| Formula | Case | Functional | Nearest-neighbor Re-S distance (charge state +3) [Å] | Re displacement from the ideal lattice site, charge state +3 [Å] | Nearest-neighbor Re-S distance (charge state +2) [Å] | Re displacement from the ideal lattice site, charge state +2 [Å] | Nearest-neighbor Re-S distance (charge state +1) [Å] | Re displacement from the ideal lattice site, charge state +1 [Å] |
|---|---|---|---|---|---|---|---|---|
| zinc-blende CdS | $\mathrm{Re_{Cd}}$ | HSE06 | 2.21 | 0.02 | 2.26 | 0.03 | 2.30 | 0.02 |